orthorhombic SiS2 [Ibam]; r2SCAN+rVV10; directional harmonic mean hole mass ⟨1/m<sub>h</sub>*⟩⁻¹: 1.529 mₑ
pyrochlore In<sub>2</sub>Ge<sub>2</sub>O<sub>7</sub>, uniaxially strained by +1.2% along [111]; DFT-PBE; unit-cell parameter a: 9.877 Å; D<sub>calc</sub>: 6.714 g/cm³; mean nearest-neighbour distance: 1.971 Å; smallest first-neighbour distance of germanium: 1.902 Å; largest Ge–ligand distance in the first coordination shell: 1.934 Å
NbVN2 [Pmm2]; DFT-PBE; density of electronic states g(E) within roughly 0.2 eV on either side of the Fermi level: 0.136 states/eV per atom
LiMgAlF6 [P312]; DFT-PBEsol (remark: without LO-TO splitting); top zone-centre optical mode: 576 cm-1
ilmenite TiFeO<sub>3</sub>, +2.4% (0001) biaxial strain; DFT (LDA); density of electronic states g(E) within roughly 0.2 eV on either side of the Fermi level: 0.362 states/eV per atom; spin polarisation near the Fermi level: -100 %; highest spin magnetic moment among all atomic sites: 3.682 μB; E(ε) − E(0): 13.35 meV/atom; mean in-plane stress σ<sub>∥</sub> (positive = tensile): 9.002 GPa [measured: unstrained TiFeO3 (R-3): ordered moment 4 μB (for Fe, approximate, neutron diffraction)]
ZrRuN<sub>2</sub> [P-3m1]; DFT (LDA); density of electronic states g(E) within roughly 0.2 eV on either side of the Fermi level: 0.723 states/eV per atom; Fermi-surface average of v<sub>F</sub>: 2.242 10⁵ m/s
CaSnBi<sub>2</sub> [P4/mmm]; DFT-r2SCAN; volume per atom: 30 Å³/atom
Mn5Ga3Al2 [C2/m], no spin; LDA (VWN); calculated bandgap energy: 0.0 eV
Pb<sub>2</sub>ZrTiO<sub>6</sub> [P4/mmm]; PBE0; calculated E<sub>g</sub> (direct): 4.058 eV
SnSiO<sub>4</sub> [C2]; DFT-PBEsol (remark: without LO-TO splitting); top zone-centre optical mode: 1131 cm-1
Re<sub>4</sub>Se<sub>3</sub>Te<sub>5</sub> [P3m1]; DFT-PBE; calculated bandgap energy: 0.0 eV
PtCu<sub>2</sub> [Fm-3m]; PW91 (remark: doubtful); density of electronic states g(E) within roughly 0.2 eV on either side of the Fermi level: 0.416 states/eV per atom; Fermi-surface average of v<sub>F</sub>: 3.074 10⁵ m/s